r2SCAN-D4//ωB97X-D3(BJ) gives the gas-phase dissociative electron attachment e⁻ + SiMe2Cl2 → SiMeCl2 + CH3⁻ (remark: not checked against measurements) a thermochemical threshold energy at 0 K of 3.78 eV.
CCSD(T)//ωB97X-D3(BJ) gives the gas-phase dissociative ionization e⁻ + ReMe4 → ReMe3⁺ + CH3 + 2 e⁻ (remark: not checked against measurements) a thermochemical threshold energy at 0 K of 9.20 eV.